{"formula": "AuW5", "sg": "#65", "xc": "r2SCAN", "density of states within about 0.2 eV of the Fermi level [states/eV per atom]": 0.502}
{"formula": "AlGaCuIr", "sg": "#67", "xc": "r²SCAN+SOC", "density of states within about 0.2 eV of the Fermi level [states/eV per atom]": 0.082}
{"formula": "Ru2BaSiP", "sg": "#107", "xc": "mBEEF", "density of states within about 0.2 eV of the Fermi level [states/eV per atom]": 0.429}
{"formula": "Zn3Ir2", "sg": "#164", "xc": "BEEF-vdW", "remark": "doubtful", "density of states within about 0.2 eV of the Fermi level [states/eV per atom]": 0.583}
{"formula": "NbZrSe4", "sg": "#10", "xc": "vdW-DF3-opt2", "density of states within about 0.2 eV of the Fermi level [states/eV per atom]": 0.452}
{"formula": "Hf3CN2", "sg": "#139", "xc": "HSE06", "density of states within about 0.2 eV of the Fermi level [states/eV per atom]": 0.192}
{"formula": "PtNiGeSi", "sg": "Pmn21", "xc": "PBEsol", "density of states within about 0.2 eV of the Fermi level [states/eV per atom]": 0.287, "shear modulus (Hill average) [GPa]": 71.59, "Young's modulus (Hill average) [GPa]": 188.3, "Poisson's ratio (Hill average)": 0.315, "longitudinal speed of sound in a polycrystal [km/s]": 5.044, "transverse speed of sound in a polycrystal [km/s]": 2.619}
{"formula": "niobium disulfide (NbS2)", "sg": "#166", "xc": "HSE06+D3(BJ)", "density of states within about 0.2 eV of the Fermi level [states/eV per atom]": 0.456, "mean Fermi velocity [10⁵ m/s]": 5.660}